substitutional Zr at the Ni site 0.2 Å below the Al/Ni-terminated NiAl(110) surface | r2SCAN+rVV10 on rescaled rev-vdW-DF2 geometries (remark: the same calculation in rev-vdW-DF2 missed its lab check on pure metals) | Zr-on-Ni substitutional formation energy E_form with chemical potentials from the elemental solids (Ni ferromagnetic) 0.94 eV | segregation energy relative to the equivalent site 4.2 Å below the surface (negative if this site is favored) -1.86 eV
gaseous tert-butanethiol (tBuSH), S atom (bonded to H and C), free molecule | r2SCAN on r2SCAN+rVV10 geometries | net Bader charge of the sulfur atom in the ground state 0.06 e | Bader atomic charge q(S) in the core-hole final state, hole charge counted 0.00 e
the gas-phase dissociative electron attachment e⁻ + CFBr2I → CBr2I⁻ + F | CCSD(T)//ωB97X-D3(BJ) (remark: not checked against measurements) | thermochemical onset at 0 K 1.91 eV
C adatom on freestanding monolayer 1T-HfS₂ | r2SCAN+rVV10 (remark: the same atoms are lower as another defect; not checked against measurements) | binding energy of the free neutral atom to the sheet (positive if bound) 3.20 eV
layered hexagonal (held flat) AlN with Zn on 8.33% of the cation sites and Si on 8.33% of the cation sites, clamped to the wurtzite phase's (0001) plane at -3% biaxial strain, one quasi-random Al40Zn4Si4N48 cell | r2SCAN+rVV10 (remark: not checked against measurements) | unit-cell dimension a 3.008 Å | cell parameter c 4.830 Å
an O vacancy near the interface of orthorhombic Hf0.5Zr0.5O2(100) on amorphous SiO2, 0.3 Å into the orthorhombic Hf0.5Zr0.5O2 from interface 1, at a site bonded to 1 Hf + 1 Si + 1 Zr | DFT (r2SCAN) (remark: one site in one model; shallow levels aren't counted) | favored charge state at EF = EV of orthorhombic Hf₀.₅Zr₀.₅O₂ 2 e | stable charge state with the Fermi level at the CBM of orthorhombic Hf₀.₅Zr₀.₅O₂ -2 e
a shorted capacitor of polar (Pca21) Hf0.5Zr0.5O2 (001) between Ti-ended TiN(111) electrodes, 8 cation planes thick, ordered alloy, rock-salt TiN strained to fit the film, abrupt single-domain model, polarization counted from cubic fluorite, with 1/6 O removed for each outermost cation at its top interface, polarized toward the top interface, at the interface that the polarization points away from | r2SCAN+rVV10 (remark: not checked against measurements) | height of the first electrode layer above the film's outermost cations 2.77 Å | buckling of the interfacial electrode plane 0.17 Å | Bader charge summed over the near half of the electrode, per interface area 6.06 e/nm² | average net charge on the film's outermost oxygen atoms from Bader analysis -1.40 e | maximum height of the film's O atoms above its outermost cation plane 1.66 Å
amorphous Ga-Zn oxide (Ga:Zn = 2:1), Zn atom (neighbours O at 1.95, 1.96, 2.03 and 2.46 Å; nearest metal Zn at 3.01 Å; 2.07 Å from the defect) at an O vacancy holding one H (charge 0; as H on metal; the missing O was bonded to 2 Ga and 2 Zn; nearest metals Ga at 1.9 Å, Zn at 2.1 Å, Ga at 2.1 Å, Zn at 3.2 Å and Ga at 3.2 Å) | HSE06 on r2SCAN geometries (remark: a learned potential made the glass; this form is never the stable one in HSE06) | s-orbital spin population in the atom's PAW sphere 0.012 electrons | atomic p spin population (PAW sphere) 0.012 electrons | net spin of d character in the atom's projector augmented-wave sphere 0.005 electrons